Calculated properties

ωB97M-V/SMD//B3LYP-D4 with no outer waters run on [WF6(OH)]⁻ in aqueous solution, capped octahedral, singlet finished: lowest Wiberg bond order from W to F = 0.62, highest Wiberg bond order from W to F = 0.68, Wiberg bond order from W to hydroxide = 1.00
ωB97M-V/SMD//B3LYP-D4 with no outer waters run on aqueous [WO2F3(OH)]²⁻, distorted octahedral, singlet finished: lowest Wiberg bond order from W to F = 0.40, highest Wiberg bond order from W to F = 0.52, lowest Wiberg bond order from W to oxo = 1.54, highest Wiberg bond order from W to oxo = 1.58, Wiberg bond order from W to hydroxide = 0.71